| formula | system | theory | remark | adsorption energy before reaction (negative if bound) [eV] | reaction energy (from the separated reactants to the product) [eV] |
|---|---|---|---|---|---|
| Si(100)-(2×1):F with one F per dimer atom | etch step (*Si)2(*SiF)SiF + HF(g) → (*Si)2SiF2 + *SiHF (HF breaking the Si-Si dimer bond; biaxially strained by -2%), 1.14 nm² supercell | HSE06-D3(BJ)//r²SCAN+rVV10 with a ωB97M-V cluster correction | not checked against measurements | -0.33 | -1.54 |
| (101) surface of α-cristobalite SiO$_2$ with a single-silanol density of 4.9 nm⁻² | etch step (*NH)2(*O)SiF + HF(g) → (*NH)2SiF2 + *OH (HF breaking the Si-O back bond; NH in place of two of the site's O neighbours), 1.63 nm² supercell | HSE06-D3(BJ)//r²SCAN+rVV10 with a ωB97M-V cluster correction | not checked against measurements | -0.63 | -0.08 |